Simulation summary

| Compound | Symmetry | Case | Method | Remark | Result |
|---|---|---|---|---|---|
| bare Ru(0001) | - | surface Ru atom (bonded to 9 Ru, and to 2 C of the adsorbate; level with the adsorbate-free surface's top heavy atom; one of 2 alike) beside the adsorbed product of the step aniline → NHPh* + H* (aniline dissociates at a bond to H), coverage 0.99 per nm² | RPBE ΔSCF on r²SCAN+rVV10 geometries | its lab check passed, but had no case like this; the product may have lower forms | Ru 3d5/2 core-level binding energy relative to E_F (calibrated against one experimental peak) 279.74 eV; XPS chemical shift of Ru 3d5/2 from the substrate component -0.25 eV |
| SiI2(a) → SiI(a) + I(a) on the Si-terminated (112) face of the tetragonal polymorph of MoSi2 | - | - | harmonic transition-state theory on r²SCAN+rVV10//rev-vdW-DF2 | the same calculation in rev-vdW-DF2 missed its lab check on barriers; the surface itself rearranges | log10 of the site-normalized backward rate constant in s⁻¹ at unit coverages, 300 °C 8.0 |
| gaseous MoF3Cl | - | name: chlorotrifluoromolybdenum | CCSD(T)//ωB97X-D3(BJ) | not checked against measurements; a large triples correction | vertical IE 9.62 eV |
| wurtzite-structure AlN with 8.33% of its cation sites occupied by La | - | (0001) film, in-plane biaxial strain 0%, a single quasi-random Al44La4N48 configuration, best (lowest) unconstrained path found for reversing P in 48 f.u. | r²SCAN+rVV10 | - | saddle-point volume per cation site 22.81 Å³; c/a at the transition state 1.639; computed VBM–CBM gap (at the transition state) 3.36 eV |
| gas-phase reaction CH3C(O)OH + SiH(NH2)3 → H2 + Si(NH2)3(OC(O)(CH3)) | - | second reactant: a molecular model of a hydride on nitride; surface modeled: silicon nitride | PBE0-D3(BJ)//ωB97X-D3(BJ) | not checked against measurements | 298 K reaction enthalpy -101.3 kJ/mol |
| α-Al2O3 | R-3c | phosphorus substitutional on oxygen (PO), μ_tot(q = +3) = 0 μB, μ_tot(q = +2) = 1 μB, q = +3 in a metastable atomic configuration | r²SCAN + one-dimensional multiphonon theory with HSE06 coupling | it has rearranged away from the named sites; one charge is never the lowest (negative U); other routes probably dominate; depends on where the coupling is taken; such values missed their lab check badly, and real capture can be far faster | direct NMP electron capture cross section, 300 K, charge state +3 4.8e-21 cm² |
| the reaction ring-C6* → chain-C6* on Al-terminated Al3Ti(110) | - | chain-C6: a chain of bare carbon atoms, ring-C6: a ring of bare carbon atoms | r²SCAN+rVV10//rev-vdW-DF2 | the same calculation in rev-vdW-DF2 missed its lab check; the surface itself rearranges | activation barrier relative to the adsorbed reactant 0.81 eV |
| zinc-blende SiGe | F-43m | bromine in an interstitial position (Br_i), atomically ordered alloy, minimum-energy site along the migration pathway | r²SCAN | a rival form or path lies close; not checked against measurements | lowest principal value of the elastic dipole tensor for q = -1, E_F = E_VBM (positive = expansive) 5.3 eV; P_2 (principal elastic dipole components ordered P_1 ≤ P_2 ≤ P_3, positive = expansive), q = -1, E_F = E_VBM 8.8 eV; maximum eigenvalue of the elastic dipole tensor P_ij for q = -1 and E_F = E_VBM (positive = expansive) 24.5 eV |
| amorphous In-Zn oxide (In:Zn = 1:1) | - | In atom (neighbours O at 2.06, 2.15, 2.18, 2.23 and 2.26 Å; nearest metal Zn at 3.03 Å; 2.23 Å from the defect) at an O vacancy (charge +1; the missing O was bonded to 2 In and 1 Zn; nearest metals In at 2.0 Å, Zn at 2.1 Å, In at 2.2 Å, In at 3.1 Å and In at 3.3 Å) | r²SCAN | a learned potential made the glass; it may ionize in a larger cell; this form is never the stable one in HSE06 | local s spin magnetization inside the PAW sphere 0.006 electrons; p-orbital spin population in the atom's PAW sphere 0.005 electrons; d spin density integrated over the atom's PAW sphere 0.004 electrons |
| cleavage of the Ta–O bond by H3PO4 in water for the TaO(OH)2-OTaO(OH)2 cluster model of Ta2O5 | - | explicit solvation by 3 further H2O, 1 mol dm⁻³ etchant, mechanism in which the metal first coordinates the new ligand | ωB97M-V/SMD//B3LYP-D4 | this method missed its lab check; includes the metal's uptake of water; the metal may hold too few waters; forms with a further bridge, which can be much lower, were left out | Gibbs free energy change from the separated reactants to the product complex at 25 °C -73.4 kJ/mol |
| the gas-phase ion-pair formation e⁻ + CFCl2Br → CFCl2⁺ + Br⁻ + e⁻ | - | - | PBE0-D3(BJ)//ωB97X-D3(BJ) | not checked against measurements | thermochemical threshold E_th(0 K) 7.39 eV |
| Si(100)-(2×1), with one F on each dimer atom | - | - | r²SCAN+rVV10 | a thin slab's edges, which may be those of its other face | valence band edge position vs. vacuum -6.68 eV; conduction band edge position with respect to the vacuum level -5.48 eV |
| amorphous In-Ga-Zn oxide (In:Ga:Zn = 5:1:6) | - | O atom (bonded to 2 In and 2 Zn; 3.36 Å from the defect) at an O vacancy holding one H (charge -1; as H on metal; the missing O was bonded to 2 In and 2 Zn; nearest metals Zn at 2.0 Å, Zn at 2.1 Å, In at 2.1 Å, In at 2.3 Å and In at 3.7 Å) | HSE06 on r²SCAN geometries | such values missed their lab check; a learned potential made the glass; metals trap two of the electrons, and in HSE06 such forms are almost never as stable as charge +1; includes a lasting rearrangement of the glass | ¹⁷O quadrupolar coupling constant C_Q 3.16 MHz |
| amorphous Ga-Zn-O with Ga:Zn = 1:5 | - | O atom (bonded to 4 Zn; 3.44 Å from the defect) at interstitial H (charge +1; as a hydroxyl; nearest metals Zn at 2.6 Å, Zn at 2.7 Å, Zn at 2.8 Å, Zn at 3.0 Å and Zn at 3.0 Å) | r²SCAN | such values missed their lab check; a learned potential made the glass; includes a lasting rearrangement of the glass | ¹⁷O quadrupolar coupling constant C_Q -1.78 MHz; EFG tensor asymmetry 0.81 |
| initially bare rutile TiO2(110), after replacing 5.2 O per nm² by 2 Cl each | - | 1.15 nm² cell | r²SCAN+rVV10 | a rebuilt layer, which a real surface needn't reach; sensitive to the slab's thickness | ⟨q_Bader⟩ before modification, surface Ti sites taking up 1 added Cl 2.33 e; mean net atomic charge (Bader) after modification, surface Ti with 1 added Cl neighbours 2.31 e; pre-modification average Ti–O back-bond distance (bonds that remain unbroken) at surface Ti sites that bind 1 added Cl 1.961 Å; mean d(Ti–O) of intact back bonds, post-modification, surface Ti with 1 added Cl 1.932 Å |
| gas-phase dissociative electron attachment e⁻ + GeCl4(PMe3) → GeCl4⁻ + PMe3 | - | - | r²SCAN-D4//ωB97X-D3(BJ) | not checked against measurements | thermochemical threshold E_th(0 K) -1.59 eV |